Compound	Symmetry	System	measured	Theory	Remark	Result
BaScPd$_{2}$Ga$_{2}$	P-3m1	-	-	GGA-PBEsol	-	bulk modulus K 69 GPa
MgZn$_{2}$F$_{6}$	P-31m	-	-	PBEsol+D3(BJ)	-	min. optical phonon freq. at Γ (imag. as negative) 76.94 cm⁻¹
Rb$_{2}$TeCl$_{6}$	I4/m	-	Rb2TeCl6 (Fm-3m): formation enthalpy = -1237 kJ/mol, or -1.425 eV/atom (single crystal, 298 K)	GGA-PBEsol	-	formation energy from the elements -1.35 eV per atom
Pt$_{2}$Se$_{3}$Te	P3m1	-	-	r²SCAN+D3(BJ)	without LO-TO splitting	highest Γ-point phonon frequency 222 cm⁻¹
In$_{5}$GaAsPSb$_{4}$	Cm	+1% uniaxial strain parallel to [100]	-	BEEF-vdW	without LO-TO splitting	highest Γ-point phonon frequency 271 cm⁻¹
Zr$_{6}$GaGe	P-6m2	-	-	r²SCAN	-	volume per atom 20.5 A^3/atom
Zn4Se3Te	R3m	-	-	BEEF-vdW	without LO-TO splitting	highest Γ-point phonon frequency 221 cm⁻¹
BaSnTeO6	P-6c2	-	-	evGW0@r²SCAN	-	computed minimum direct energy gap 5.685 eV
AgIn$_{3}$Ga$_{2}$S$_{4}$Se$_{4}$	P-4	-	-	PET-OMat-S (machine-learned potential)	-	formation energy from the elements -0.53 eV per atom
Al3GaSiO8	Cm	-	-	DFT-LDA	doubtful: it includes the strain energy of another functional's geometry	formation energy from the elements -3.11 eV per atom
GaSH	P1	-	-	PBEsol+D3(BJ)	-	volume per atom 17.3 A^3/atom
Cd$_{2}$SnGeN$_{4}$	I-4	at the lattice parameters of Zn$_{2}$SnGeN$_{4}$	-	PET-MAD-S 1.6 (machine-learned potential)	without LO-TO splitting	highest Γ-point phonon frequency 869 cm⁻¹
Nb$_{5}$Al	Cmmm	-	-	SevenNet-l3i5 (machine-learned potential)	without LO-TO splitting	highest Γ-point phonon frequency 327 cm⁻¹
Ga$_{2}$AlSbAs$_{2}$	Cm	-	-	PET-OMat-S (machine-learned potential)	-	Hill-averaged shear modulus G$_{H}$ 35.12 GPa; Young's modulus (Voigt–Reuss–Hill average) 87.04 GPa; isotropic Poisson ratio (VRH) 0.239; empirical-model Hv 5.303 GPa; longitudinal acoustic velocity (polycrystalline average) 4.660 km/s; polycrystalline transverse sound velocity 2.728 km/s
Ag$_{3}$AuTeSe	R3	-	-	GGA-PBEsol	without LO-TO splitting	highest Γ-point phonon frequency 194 cm⁻¹
VPtS2Se2	P3m1	-	-	r²SCAN-L	-	density of states within about 0.2 eV of the Fermi energy 0.412 states/eV per atom; spin polarization near the Fermi level 73.69 %; highest spin moment of any atom 1.325 μ_B